LuFeAlO4 in Cm | PBE | average volume per atom: 12 Å3/atom
HfZrSe4 in P2/m | LDA | ΔH_mix relative to HfSe2 (P-3m1) and ZrSe2 (P-3m1): -0.035 meV per atom
(110)-oriented SnSi2 surface in I41/amd, 8.7 Å film | r²SCAN | electronic DOS in a window of about ±0.2 eV centered on the Fermi energy: 0.485 states/eV per atom
(001)-oriented tetragonal calcium tungstate surface, 11.5 Å film | PBE | electron affinity (EA): 3.7 eV
Sc4In3N7 in C2/m, neutral In vacancy (site 2 of 2), 28-atom cell | r²SCAN | average nearest-neighbor outward relaxation at the defect site: 0.125 Å | largest host-atom relaxation distance: 0.157 Å
MoNbSe4 in P-6m2 | rev-vdW-DF2 | electronic DOS in a window of about ±0.4 eV centered on the Fermi energy: 0.401 states/eV per atom
CdHgZn2S4 in P3m1, Mn atom occupying a Zn lattice site (site 2 of 2), 1 in 8 | r2SCAN+rVV10 (remark: doubtful: it includes the strain energy of another functional's geometry) | energy of substitution: -0.3 eV
Ga3PAs2 in Imm2, (100) surface, 5.9 Å film | PBE | computed E_g (direct): 0.820 eV
YInGa2Al2N6 in Cm | HSEsol | computed band gap: 2.7 eV
La3Mg in Pm-3m | PBEsol | electronic DOS in a window of about ±0.2 eV centered on the Fermi energy: 1.282 states/eV per atom
NaBiSn2O6 in R3 | PBEsol | formation energy per atom: -1.6 eV atom⁻¹
InGaAlN3 in P3m1, (11-20) surface, 4.9 Å film | PBE | electron affinity (EA): 4.4 eV